trifluorosulfonium tetrafluoroborate in R3
functional: the Bethe-Salpeter equation for an X-ray absorption spectrum (on r2SCAN's bands)
X-ray absorption cross section at the first maximum of the sulfur K edge from the Bethe–Salpeter equation: 1.48 Mb